According to TPSS, a two-dimensional (2D) nanosheet of La$_{2}$GeBr$_{2}$ (+1.6% biaxial strain in its plane) has an ionization potential of 4.7 eV. At the RPBE+D3 level, rock-salt GaP shows a bulk modulus of 92 GPa. In experiments on GaP (F-43m), the bulk modulus is 89.3 GPa. According to DFT (PBE), TaAs in Fm-3m, No. 225 has a bulk modulus of 157 GPa. According to PET-OMat-S (machine-learned potential), NiCo$_{2}$Fe in C2/m, No. 12 (-1.5% uniaxial strain along [010]) has a volume of 11 Å³ per atom. According to CHGNet 0.3.0 (machine-learned potential), Si$_{2}$CGe in P3m1, No. 156 (+2.25% uniaxial strain along [1-100]) has a volume of 15 Å³ per atom. According to DFT-LDA, SnGeSi2O8 in P3m1 (remark: doubtful: it includes the strain energy of another functional's geometry) has an energy of formation of -2.2 eV per atom. At the DFT (PBEsol) level, Zn$_{3}$S$_{2}$Se in P3m1, No. 156 (-1% biaxial strain in the (0001) plane) shows a lattice constant a of 3.810 Å, a lattice constant c of 19.03 Å, a density of 4.710 g/cm³, a mean distance to the nearest neighbour of 2.336 Å, a shortest distance from S to its first shell of neighbours of 2.307 Å and a longest distance from S to its first shell of neighbours of 2.329 Å. At the DFT (PBE) level, Mn$_{2}$NiS$_{4}$ in Fd-3m, No. 227 shows a net moment of 0.7 μB per atom. According to EAM (force field), Ti2WMoAl12 in I4/mmm, #139 (remark: doubtful: it relaxed to a cell whose proportions differ from the given one's by over 8%) has a volume of 17 Å³ per atom. According to RPBE, Al$_{3}$P$_{2}$As in Cm, No. 8 (remark: doubtful) has a mean electron mass of 0.33 electron masses. According to rev-vdW-DF2, Mo$_{2}$W$_{2}$SeTe$_{7}$ in P3m1, No. 156 (+1% biaxial strain in the (0001) plane) has an energy relative to the unstrained cell of 2.228 meV/atom and a mean in-plane stress, positive in tension of 1.533 GPa. According to DFT (PBEsol), GaIn$_{3}$Cu$_{4}$O$_{8}$ in P-3m1, No. 164 (+0.75% biaxial strain in the (0001) plane) has an energy relative to the unstrained cell of 0.692 meV/atom and a mean in-plane stress, positive in tension of 1.417 GPa.